Calculated properties

- InGa4Sb5 (No. 160): PBEsol (remark: without LO-TO splitting) ω_max(Γ) 215 cm-1
- KNaIn2I2Br2 (No. 10): r2SCAN formation energy -1.3 eV/atom